Simulation summary

DFT-PBEsol run on rock-salt YTe in Fm-3m, No. 225 finished: shear modulus G = 24 GPa, Young's modulus E = 64 GPa
DFT-r2SCAN run on AlF3 in Fd-3m, No. 227 finished: shear modulus G = 62 GPa, Young's modulus E = 149 GPa
r²SCAN+rVV10 run on NaLi2YP2 in P-3m1, No. 164 finished: shear modulus G = 50 GPa, Young's modulus E = 115 GPa
DFT-r2SCAN run on Au7InGa3Rh3O14 in R3, No. 146 finished: shear modulus G = 53 GPa, Young's modulus E = 144 GPa
DFT-r2SCAN run on Mn13Co10B6 in Fm-3m, No. 225 finished: shear modulus G = 99 GPa, Young's modulus E = 242 GPa
DFT-r2SCAN run on Ti2TaGaH in P4/mmm, No. 123 finished: shear modulus G = 53 GPa, Young's modulus E = 143 GPa
DFT-r2SCAN run on Ti2Mo2CN3 in P63/mmc, No. 194 finished: shear modulus G = 211 GPa, Young's modulus E = 521 GPa
DFT-r2SCAN run on La3BiO7 in Cmcm, No. 63 finished: shear modulus G = 62.1 GPa, Young's modulus E = 159 GPa